DFT results

Crystal; Symmetry; Theory; Net moment [μB per atom]
Be7Al2C2N4; R-3c, no. 167; DFT (r2SCAN); 0.00
ThGe2; Cmcm, no. 63; DFT (r2SCAN); 0.00
NiV3O6; R-3, no. 148; DFT (r2SCAN); 0.30
Li3CuHgZnSnSiS8; P2, no. 3; DFT (r2SCAN); 0.00
Ti2TcAl; P4/mmm; DFT (r2SCAN); 0.00
TaW8Sb15O48; P1; r2SCANh; 0.00
Cs5Cd4As2Te2I3; Pmmm, no. 47; r2SCAN+rVV10; 0.00
RbNaNiAs2; Cmcm, no. 63; hybrid DFT (HSE06); 0.00
NaZn3GaSe5; P212121; r2SCAN+rVV10; 0.00
Cu3VTe3Se; R3m, no. 160; r2SCAN+rVV10; 0.00
CsRhAuGe2; F222, no. 22; DFT (r2SCAN); 0.00
Mn3Ni8Ga5; Pm-3m, no. 221; DFT (r2SCAN); 0.87